Simulation summary

| crystal | symmetry | method | result |
|---|---|---|---|
| Cu4PdLa2Ge3 | P-4m2, tetragonal | DFT-r2SCAN | ε′(633 nm) -1.3; imaginary part of the dielectric function at 633 nm 16 |
| Ag3AsS4 | P-43n | r2SCAN+SOC | SOC-corrected r2SCAN band gap 0.69 eV |